{"formula": "Zr5MnSi3", "sg": "P-62m", "xc": "DFT-r2SCAN", "shear modulus G [GPa]": 63, "Young's modulus (Y) [GPa]": 161}
{"formula": "La2Ti3O9", "sg": "I23", "xc": "DFT-r2SCAN", "shear modulus G [GPa]": 52, "Young's modulus (Y) [GPa]": 128}
{"formula": "Ti2NbWC4", "sg": "I-4m2", "xc": "DFT-r2SCAN", "shear modulus G [GPa]": 226, "Young's modulus (Y) [GPa]": 546}
{"formula": "BaAlSi", "sg": "P-6m2", "xc": "DFT-r2SCAN", "shear modulus G [GPa]": 41, "Young's modulus (Y) [GPa]": 97}